First-principles data

The etch step *RuO3 + *O → RuO4(g) (the Ru is an adatom, and takes O from the terrace) on Ru(0001) with 1.0 O per nm² on its terrace (1.01 nm² cell) was studied in rev-vdW-DF2//r²SCAN+rVV10 (remark: not checked against measurements; a higher saddle may lie on the way; the saddle may be that of another motion), where its activation energy equals 0.82 eV and its overall activation barrier including product desorption (maximum energy increase from any state to a subsequent one) equals 5.43 eV.

interstitial N inside the layer of free-standing monolayer WSi2N4 was studied in r²SCAN+rVV10 (remark: the same atoms are lower as another defect; not checked against measurements), where its binding energy of the free neutral atom to the sheet (positive if bound) equals -1.29 eV.

The etch reaction MgCl2(s) + 2 CH3CN(g) → MgCl2(CH3CN)2(g) of crystalline MgCl2 (R-3m) was studied in r²SCAN+rVV10, where its ΔE_overall per atom removed equals 0.72 eV.

A Cr atom occupying a Si lattice site in low quartz (SiO2) (net spin moment: 2 μB for charge 0, 3 μB for charge -1) was studied in HSE06 hybrid DFT (remark: such values missed their lab check), where its Franck–Condon shift dFC in charge state 0, from the geometry of charge state -1 equals 1.60 eV, its HR factor, q = 0, starting at the q = -1 geometry equals 52, its effective vibrational quantum ħΩ at charge 0 along the generalized coordinate Q between charge states 0 and -1 equals 26 meV, its Franck–Condon shift dFC in charge state -1, from the geometry of charge state 0 equals 1.61 eV, its HR factor, q = -1, starting at the q = 0 geometry equals 48 and its effective vibrational quantum ħΩ at charge -1 along the generalized coordinate Q between charge states 0 and -1 equals 28 meV.

Within rev-vdW-DF2, one Ni atom filling a single W vacancy 3.1 Å beneath the Si-terminated (112) facet of tetragonal-phase WSi2 is found to have a Δz of Ni from the topmost clean-surface atoms (positive outward) of -3.41 Å, an off-site relaxation distance of nickel of 0.27 Å, a Ni–Si NN distance of 2.38 Å, a Ni Bader charge of -0.30 e and a largest host-lattice atomic displacement u_max of 0.40 Å.

N in an interstitial position in monoclinic ZrO2 (charge -2, spin 1/2, about C1 symmetry, nucleus: Zr with 7 O at 2.08 to 2.40 Å and 1 N at 2.12 Å, 2.12 Å from the atom with the most spin) was studied in HSE06 hybrid DFT (remark: this charge is never the stable one; the isotropic part is numerically unsure by about 3 MHz; the isotropic part lacks core polarization), where its isotropic component of the ⁹¹Zr hyperfine tensor equals 13.1 MHz.

gaseous InCl3(OMe2) was studied in PBE0-D3(BJ), where its total dipole moment equals 5.16 D, its energy of the highest occupied molecular orbital equals -8.83 eV, its theoretical ΔE_HOMO-LUMO equals 6.96 eV, its ZPE equals 224.4 kJ/mol, its S°_298 equals 454 J/(mol K) and its harmonic wavenumber of the strongest infrared band equals 927 cm⁻¹.

Within LC-ωPBE-D3(BJ)/SMD//B3LYP-D4 with no outer waters, the aqueous conversion of [Cu(C5H8NO2)(H2O)] (distorted T-shaped, singlet, ligand bound by 1 amine N and 1 carboxyl O) to [Cu(C5H8NO2)(H2O)2] (seesaw, singlet, ligand bound by 1 amine N and 1 carboxyl O) (balanced by liquid water; ligand, in any protonation state: L-prolinate) (remark: not checked against measurements) is found to have a standard ΔG at 25 °C of 17.8 kJ/mol.

An In atom (with a share of the trapped electrons; neighbours O at 2.21, 2.26, 2.31 and 2.65 Å; nearest metal Zn at 2.97 Å; 2.1 Å from the defect) at an O vacancy holding one H (charge -1; as H on metal; the missing O was bonded to 1 In, 1 Ga and 1 Zn; nearest metals Ga at 2.0 Å, In at 2.1 Å, Zn at 2.4 Å, In at 3.2 Å and Zn at 3.5 Å) in amorphous In-Ga-Zn-O (In:Ga:Zn = 1:1:4) was studied in r2SCAN meta-GGA (remark: such values missed their lab check, which had only other elements; a learned potential made the glass; it may ionize in a larger cell; metals trap two of the electrons, and in HSE06 such forms are almost never as stable as charge +1), where its ¹¹⁵In quadrupole coupling C_Q (eQV_zz/h) equals -205 MHz and its EFG asymmetry parameter η equals 0.86.

Within HSE06 at r²SCAN's lattice, a F atom occupying an O lattice site next to H in an interstitial position in zircon (ZrSiO4) (defect charge -1, C1 point symmetry) is found to have a H-Si bond distance at the defect site of 1.462 Å and a F-Si bond distance at the defect site of 1.977 Å.

Within LDA + Kubo-Greenwood on PBEsol geometries, randomly distributed H interstitials in Al3Sc (Pm-3m) (5.8 defects/100 lattice sites, MLIP-chosen starting site, stationary atoms, direction-averaged) (remark: not checked against measurements; the interstitials may not be on their most stable site; another site could change it twofold or more) is found to have a residual resistivity ρ0 of 20.4 uOhm cm and a residual electrical resistivity normalized by defect concentration of 3.5 μΩ cm per % of sites.

Within scalar-relativistic ωB97M-V, an isolated neutral Lu–Hf atom pair (lowest-energy state found, zero impact parameter, as a function of c.m. collision energy) (remark: not checked against measurements) is found to have an internuclear separation at closest approach for E = 300 eV of 0.969 Å, an internuclear separation at closest approach for E = 1000 eV of 0.746 Å and an internuclear separation at closest approach for E = 3000 eV of 0.569 Å.